TASK gives Pb substituting for Ge in D019 Fe3Ge in P63/mmc (25% Pb) a N(E) within ~0.4 eV of E$_F$ of 0.522 states/eV per atom, a DOS spin polarization near E$_F$ of -38.30 %, a total spin magnetic moment of the cell of 31.61 μ_B and a largest local spin magnetic moment μ$_{spin}$ of 2.712 μ_B.

HISS gives ScCuIn(11-20) surface in P6$_3$/mmc (9.0 Å film) a N(E) within ~0.2 eV of E$_F$ of 0.548 states/eV per atom.

HSE06 predicts that ordered Ba$_{0.5}$Sr$_{0.5}$CuO$_4$ in P1 has a crystal density of 4.769 g/cm³, a ⟨d$_{NN}$⟩ of 1.749 angstrom, a unit cell dimension a of 4.625 angstrom, a lattice constant b of 5.880 angstrom, a lattice parameter c of 6.300 angstrom and an average nearest-neighbor distance around Ba (CN = 6) of 2.687 angstrom.

r2SCAN predicts that a neutral Ca vacancy in Ca2MgGa3Al4 in P-4m2 (30-atom cell) has an average outward movement of the atoms coordinating the defect site of -0.020 angstrom and a displacement d$_{max}$ of the most displaced host atom of 0.078 angstrom.

r2SCAN predicts that Fe2CoNi in R3m has a N(E) within ~0.2 eV of E$_F$ of 0.828 states/eV per atom, a mean carrier speed at the Fermi energy of 3.136 10⁵ m/s, a DOS spin polarization near E$_F$ of -68.14 % and a largest local spin magnetic moment μ$_{spin}$ of 2.869 μ_B.

r2SCAN gives the (11-20) surface of Sc3Sb2S in P-3m1 (3.9 Å film) a ⟨d$_{NN}$⟩ of 2.635 angstrom, a film thickness (nucleus to nucleus) of 2.807 angstrom and a shortest interatomic distance of 2.471 angstrom.

HSE12s predicts that FrCrSe$_2$ in R3m has a CBM effective mass of 0.39 mₑ.

rev-vdW-DF2 predicts that SnGe$_4$Si in Pm has a N(E) within ~0.4 eV of E$_F$ of 0.069 states/eV per atom.

HSEsol predicts that the neutral P vacancy in InB$_4$N$_4$P in R3m (40-atom cell) has a N(E) within ~0.4 eV of E$_F$ of 0.064 states/eV per atom.

PBEsol predicts that Fe$_{14}$CoNi in I4/mmm has a N(E) within ~0.4 eV of E$_F$ of 0.937 states/eV per atom, a DOS spin polarization near E$_F$ of 5.45 %, a largest local spin magnetic moment μ$_{spin}$ of 2.413 μ_B, a magnetocrystalline anisotropy energy (positive for an easy axis) of -0.016 meV atom⁻¹, a MAE per unit volume (positive for easy-axis anisotropy) of -0.239 MJ/m³ and an orbital part of the moment on the most strongly magnetic element of 0.046 μ_B.

HSE06 predicts that the (001) surface of Sr2Pd in Pnma (19.3 Å film) (remark: doubtful: it includes the strain energy of another functional's geometry) has a surface formation energy of 0.37 J m-2.

vdW-DF-cx gives the neutral Ni vacancy (next to 8 Al, 2 Ni and 2 Pt) in TiPtNi$_3$Al$_5$ in P1 (30-atom cell, from the pure elements) (remark: doubtful: it includes the strain energy of another functional's geometry) a defect formation enthalpy ΔH$_f$ of 1.17 eV.

r2SCAN+SOC predicts that the neutral Al vacancy (3-fold site) in In$_3$Al$_2$N$_3$As$_2$ in Cm (30-atom cell, from the pure elements) has a defect formation enthalpy ΔH$_f$ of 4.83 eV.

HISS predicts that ordered Hg$_{0.2}$Zn$_{0.8}$Se$_{0.4}$Te$_{0.6}$ in Cm has a calculated widest DOS gap near the Fermi level E$_F$ of 0.909 eV and a calculated gap between the highest occupied and lowest unoccupied levels of 0.909 eV.

r2SCAN gives a neutral Sb-on-In antisite defect (site 5 of 6) in In$_6$AlAs$_2$Sb$_5$ in Cm (42-atom cell) (remark: doubtful) a total spin magnetic moment of the cell of 0.216 μ_B and a largest local spin magnetic moment μ$_{spin}$ of 0.034 μ_B.

rev-vdW-DF2 gives Pt$_5$Sn$_2$ in P4/mmm a N(E) within ~0.4 eV of E$_F$ of 0.282 states/eV per atom.